Simulation summary

Rh(C2H4) adsorbed on Rh(111) / r2SCAN+rVV10//rev-vdW-DF2 (remark: the same calculation in rev-vdW-DF2 missed its lab check; the slab's lower magnetic state isn't used) / formation energy relative to Rh(s), CH<sub>4</sub>(g) and H<sub>2</sub>(g) 2.42 eV
HfSiO4 (I41/amd), vacancy of Si, charge -3, spin 1/2, about Cs symmetry, nucleus: O with 2 Hf at 1.91 to 1.97 Å, 2.6 Å from the atom with the most spin / HSE06 (remark: this charge is never the stable one) / ¹⁷O A<sub>iso</sub> -7.14 MHz / anisotropic ¹⁷O hyperfine coupling constant b (A∥ = a + 2b) -3.07 MHz / ¹⁷O NQCC 2.11 MHz / η<sub>Q</sub> 0.04 / integrated spin magnetization in the atom's Voronoi volume 0.014 electrons / s contribution to the site's PAW-sphere spin magnetisation 0.001 electrons
amorphous SiO<sub>2</sub> with 4.1×10¹⁴ OH/cm², reaction O-H* + HfCl4 → O-HfCl3* + HCl at a full inhibitor layer of (3-aminopropyl)triethoxysilane (bound by APTES + H* → SiC7H18NO2* + C2H6O; 1.4 per nm²), less one molecule per cell,, 1.45 nm² of surface per supercell / r2SCAN+rVV10 (remark: not checked against measurements; one patch of a glass that a learned potential made; the slab has a lower form) / apparent barrier (transition state vs. separated reactants) -0.99 eV / activation barrier from the adsorbed state 0.84 eV / ΔE<sub>TS</sub>, inhibited minus uninhibited surface, each at its best site -0.26 eV / energy of the adsorbed products relative to the separated reactants -1.10 eV / ΔE<sub>r</sub> for non-interacting reactants going to non-interacting products -0.89 eV
Os (P63/mmc), I1 stacking fault on (0001), under 3% compressive strain along the plane's normal, counting the work against that constant stress / r²SCAN (remark: rough) / dilatation normal to the fault plane 0.04 Å
2-atom Au cluster on the clean buckled-dimer Si(100)-p(2×2) surface, lowest-energy structure lying parallel to the surface / r2SCAN+rVV10 (remark: may include a change of the surface itself) / r<sub>min</sub>(Au-Au) within the cluster 3.42 Å / min. distance to a surface silicon atom 2.42 Å / net spin magnetization of the cluster by Hirshfeld partitioning 0.0 Bohr magnetons / binding energy of the cluster to the surface, relative to the free cluster in the same frozen geometry (positive if bound) 6.78 eV
gaseous BH2(OiPr), name: isopropoxyborane / CCSD(T)//ωB97X-D3(BJ) (remark: not checked against measurements) / vertical ionization potential 11.24 eV / ionization energy (adiabatic) 10.18 eV
HCOOH(a) → HCOO(a) + H(a) on the Mo(110) surface with a preadsorbed chlorine density of 8.9 atoms/nm², slab area 1.12 × 10⁻¹⁴ cm² per cell / RPBE//rev-vdW-DF2 (remark: not checked against measurements; the layer rearranges into a higher form than its reference, and a lower one may exist) / energy of reaction with all species adsorbed separately 0.84 eV
CH<sub>2</sub>CNH surface species on a RuAl(100) slab with aluminum termination / rev-vdW-DF2 / ΔE<sub>ZPE</sub>,ads 0.09 eV / adsorbate net charge from Bader charge analysis -1.64 e / adsorbate-induced work function change, one adsorbate per 1.07 nm² 0.19 eV / wavenumber of the stiffest harmonic adsorbate mode 3252 cm⁻¹
[Ru(NO<sub>3</sub>)(OH)(H<sub>2</sub>O)<sub>4</sub>] in aqueous solution, octahedral, singlet, ligand bound by 1 O; ligand, in any protonation state: nitrate / B3LYP-D4/C-PCM with no outer waters / internuclear distance between the most positively charged H and the O bonded to it 0.972 Å / vibrational ZPE 339.1 kJ/mol / coordination number of the Ru center 6
the gas-phase ligand exchange WO2Cl2 + Zn(C2H5)2 → WO2(C2H5)Cl + Zn(C2H5)Cl / ωB97M-V//ωB97X-D3(BJ) / quantum tunnelling correction factor at 100 °C from the Eckart model for the highest transition state 1 / quantum tunnelling correction factor at 200 °C from the Eckart model for the highest transition state 1 / quantum tunnelling correction factor at 300 °C from the Eckart model for the highest transition state 1 / quantum tunnelling correction factor at 400 °C from the Eckart model for the highest transition state 1
cubic MgO (Fm-3m), B-for-Mg substitution, RTA at 300 K, 1×10²⁰ cm⁻³ defects in the +1 charge state, B displaced from the lattice site on relaxation, without phonon–carrier scattering / PBEsol (partly with r2SCAN force constants) + T-matrix and Boltzmann transport (remark: the same calculation in r2SCAN missed its lab check on dopants that give free carriers; the defect's scattering is probably a little low) / phonon frequency at 50% cumulative lattice thermal conductivity 5.3 THz / phonon mean free path at 50% cumulative thermal conductivity 32 nm
O2 adsorbed on Ru/Si-terminated CsCl-type RuSi(110) / rev-vdW-DF2 / shortest interfacial O–Ru bond, adsorbate O to surface Ru 2.02 Å / shortest interfacial O–Si bond, adsorbate O to surface Si 1.75 Å / oxygen–oxygen bond length in the adsorbate 1.52 Å